Simulation summary

Within DFT (LDA), the (11-20) surface of BeGeAs2 (space group R3m) (5.7 Å film) is found to have a work function of 5.53 eV. Within r2SCAN+rVV10, trigonal AlInCu$_{2}$O$_{4}$ (space group P-3m1) (remark: doubtful) is found to have a hole mass (harmonic mean over directions) of 3.139 m_e. Si-site Al in cubic TaSi$_{3}$Ge$_{4}$ (space group P-43m) (with 16.7% aluminum) was studied in DFT (LDA) (remark: doubtful), where its density of states within about 0.4 eV of the Fermi level equals 0.255 states/eV per atom. Within DFT-PBEsol, monoclinic AlGaZn$_{3}$N$_{4}$ (space group Cc) is found to have a lattice constant a of 14.32 Å, a lattice constant b of 6.425 Å, a lattice constant c of 5.638 Å, a density of 4.550 g/cm³, a mean distance to the nearest neighbour of 1.877 Å and a β of the conventional cell of 100.9 °. Within PET-OMat-S (machine-learned potential), the (100) facet of orthorhombic BiAlNi$_{2}$ (space group Pmn2$_{1}$) (7.9 Å thick) is found to have a surface energy of 1.10 J/m². Sb at a substitutional site in t-Se (1 out of 27) was studied in r2SCAN+D3(BJ), where its substitution energy equals 0.25 eV. The (010) facet of orthorhombic Mo$_{2}$W$_{3}$Si$_{10}$ (space group Fmmm) (7.8 Å thick) was studied in WC, where its work function equals 4.45 eV. LaYAg2W4O16 (space group C2) was studied in DFT-r2SCAN, where its theoretical band gap equals 3.17 eV. cubic TiHfSrBaO$_{6}$ (space group F-43m) was studied in DFT-PBEsol, where its electron effective mass equals 0.63 electron masses. A two-dimensional crystal of VTa$_{2}$S$_{6}$ was studied in DFT-PBEsol (remark: doubtful: the cell and its end members may not have kept one structure), where its energy of mixing from TaS2 and VS2 as such sheets equals 5.755 meV/atom. A neutral vacant Ga site (site 2 of 3) in monoclinic Al$_{2}$Ga$_{3}$Sb$_{5}$ (space group Cm) (30 atoms per supercell) was studied in DFT-PBEsol, where its mean outward shift of the defect site's first shell of neighbours equals -0.351 Å and its largest shift of a host atom equals 0.357 Å. The (10-10) surface of wurtzite MgSe (space group P63mc) (3.7 Å film) was studied in DFT (LDA), where its electron affinity equals 3.10 eV. CdHgSSe (space group P3m1) was studied in DFT (LDA), where its lowest optical phonon at the zone centre (negative if imaginary) equals 27.59 cm⁻¹. A film, in (001) orientation, of In (thickness ~13 Å, Ti replacing the outermost In atoms) was studied in DFT-PBE (remark: doubtful), where its density of states within about 0.2 eV of the Fermi level equals 1.228 states/eV per atom. Within DFT-PBE, a film, in (001) orientation, of Al$_{3}$Ru$_{2}$ (thickness ~7 Å, Co replacing the outermost Al atoms) is found to have a density of states within about 0.2 eV of the Fermi level of 1.550 states/eV per atom, a spin polarisation near the Fermi level of -31.87 % and a largest spin moment on one atom of 2.077 μB. Within PET-MAD-S 1.6+D3(BJ) (machine-learned potential), a two-dimensional crystal of orthorhombic BiAgOCl$_{2}$ (space group Cmcm) (2-layer-thick film) is found to have a cleavage energy of 0.92 J/m². The (001) facet of rock-salt SnTe (6.3 Å thick) was studied in DFT-PBEsol, where its surface energy equals 0.19 J/m². Within r2SCAN+D3(BJ), the (110) facet of tetragonal Li$_{2}$ClF (space group P4/mmm) (11.8 Å thick) is found to have an ionization energy of 7.84 eV. Within DFT-PBEsol, Zn-site Ga in ZnSe (1 out of 16) is found to have a substitution energy of 1.35 eV. The (11-20) facet of 1H-AlCaSi (10.5 Å thick) was studied in PBE+D3, where its work function equals 4.31 eV. Pt5Pd3 (space group P2/m) was studied in DFT (LDA), where its lattice constant a equals 5.492 Å, its lattice constant b equals 2.739 Å, its lattice constant c equals 7.748 Å and its β of the conventional cell equals 90.04 °. monoclinic Ga$_{3}$InZn$_{2}$O$_{8}$ (space group Cm) was studied in PBEsol+D3(BJ) (remark: doubtful: it includes the strain energy of another functional's geometry), where its formation energy equals -1.73 eV per atom. Within HSE03, tetragonal Sr$_{2}$SeS (space group P4/mmm) is found to have a theoretical band gap of 3.02 eV. Within PBEsol+D3(BJ), the (0001) facet of Te-I (17.9 Å thick) is found to have an electron affinity of 5.08 eV. In the lab, Te (P3121) shows an electron affinity of 4.44 eV (298 K). The (010) facet of γ-PbCsI$_{3}$ (space group Pnma) (9.8 Å thick) was studied in WC, where its electron affinity equals 2.81 eV. Within MS2, a film, in (100) orientation, of ZrO$_{2}$ (thickness ~8 Å, S replacing the outermost O atoms) is found to have a theoretical smallest direct gap of 2.104 eV. In2Ga3AsSb4 (space group Cm) was studied in PET-OMat-S (machine-learned potential), where its shear modulus (Hill average) equals 24.51 GPa, its Young's modulus (Hill average) equals 61.79 GPa, its Poisson's ratio (Hill average) equals 0.261 and its Vickers hardness (empirical estimate) equals 3.700 GPa. Within DFT-PBEsol, neutral antisite Au on the Ag sublattice in orthorhombic AuAgO (space group Cmme) (24 atoms per supercell) is found to have a theoretical widest gap near the Fermi level of 0.421 eV and a theoretical gap between filled and empty levels of 0.421 eV. Within DFT-r2SCAN, the (100) surface of W5Mo2 (space group Fmmm) (7.9 Å film) is found to have a mean distance to the nearest neighbour of 2.564 Å, a distance between the film's outermost nuclei of 6.186 Å and a shortest distance between two atoms of 2.476 Å. Within WC, a neutral vacant Ga site (site 3 of 3) in trigonal GaInN$_{2}$ (space group P3m1) (supercell size: 36 atoms, reference: pure elements) (remark: doubtful: it includes the strain energy of another functional's geometry) is found to have a formation energy of 6.92 eV. InPtZn (space group Imma) was studied in DFT-PBEsol, where its density of states within about 0.4 eV of the Fermi level equals 0.334 states/eV per atom. Within DFT-PBEsol, C-site B in rhombohedral Zr$_{2}$CN (space group R-3m) (with 25% boron) is found to have a density of states within about 0.4 eV of the Fermi level of 0.260 states/eV per atom.